Computed values

Q: What does B2GP-PLYP-D3(BJ)//ωB97X-D3(BJ) give for the gas-phase dissociative ionization e⁻ + Si(vinyl)F3 → SiF3 + C2H3⁺ + 2 e⁻ (remark: not checked against measurements)?
A: The thermodynamic threshold energy at 0 K is 13.16 eV.

Task: estimate the B2GP-PLYP-D3(BJ)//ωB97X-D3(BJ) result for electron-impact ion-pair formation of N⁺ and B⁻ from gas-phase BN (parent molecule: boron mononitride) (remark: not checked against measurements).
Answer: thermodynamic threshold energy at 0 K 18.76 eV

Task: estimate the B2GP-PLYP-D3(BJ)//ωB97X-D3(BJ) result for the gas-phase dissociative electron attachment e⁻ + Mg(EtCp)2 → Mg(EtCp) + EtCp⁻ (remark: not checked against measurements).
Answer: thermodynamic threshold energy at 0 K 1.72 eV

Q: What does CCSD(T)//ωB97X-D3(BJ) give for the gas-phase dissociative ionization e⁻ + SiMe(OH) → SiMe + OH⁺ + 2 e⁻ (remark: not checked against measurements)?
A: The thermodynamic threshold energy at 0 K is 18.17 eV.

Task: estimate the CCSD(T)//ωB97X-D3(BJ) result for the gas-phase dissociative electron attachment e⁻ + AlH(NHMe) → AlH + NHMe⁻ (remark: not checked against measurements).
Answer: thermodynamic threshold energy at 0 K 2.32 eV

Task: estimate the ωB97M-V//ωB97X-D3(BJ) result for the electron-impact fragmentation of YCl2 gas into the cation YCl⁺ and the atomic anion Cl⁻ (remark: not checked against measurements).
Answer: thermodynamic threshold energy at 0 K 7.88 eV

Q: What does ωB97M-V//ωB97X-D3(BJ) give for the electron-impact fragmentation of SnF3I gas into the anion SnF3⁻ and the atomic cation I⁺ (remark: not checked against measurements)?
A: The thermodynamic threshold energy at 0 K is 8.57 eV.

Task: estimate the r2SCAN-D4//ωB97X-D3(BJ) result for the gas-phase dissociative ionization e⁻ + SbPhCl2 → SbCl2 + Ph⁺ + 2 e⁻ (remark: not checked against measurements).
Answer: thermodynamic threshold energy at 0 K 10.92 eV